Calculated properties

| compound | symmetry | case | functional | remark | result |
|---|---|---|---|---|---|
| In4As3Te | I-42m | (111) surface | r²SCAN+rVV10 | - | surface energy 0.46 J/m2 |
| In3SnO6 | No. 148 | - | r2SCAN | - | plasma energy ħω_p (r2SCAN) 3.54 eV; r2SCAN resistivity of a square wire of width 8 nm at room temperature 56.6 micro-ohm cm; phonon-limited resistivity at 77 K from the Ziman formula (r2SCAN) 0.86 micro-ohm cm; Drude relaxation time at room temperature (r2SCAN) 23.1 fs; r2SCAN phonon-limited TCR at room temperature 0.478 % per K; resistivity ratio of the least conductive to the most conductive direction at the r2SCAN level 1.02 |
| Nb2MoSe | No. 129 | - | r2SCAN | - | enthalpy of formation -0.43 eV atom⁻¹ |
| Hf7Ni3 | No. 186 | - | r²SCAN, for the best-conducting or the mean polarisation | above a zero of ε1 at 1.19 eV that is too damped to count | energy of the lowest-lying plasmon mode for the most conducting or the mean polarization 16.41 eV |